Calculated properties

crystal, case, theory, shortest Hf-N distance (center to ligand) [Å], longest Hf-N distance (center to ligand) [Å], Hf-O distance [Å], smallest N-Hf-N angle [degrees], largest N-Hf-N angle [degrees], smallest N-Hf-O angle [degrees]
gaseous Hf(NMe2)3(OEt)⁺, "doublet, cation of: tris(dimethylamido)(ethoxo)hafnium", ωB97X-D3(BJ), 2.001, 2.242, 1.908, 100, 115, 105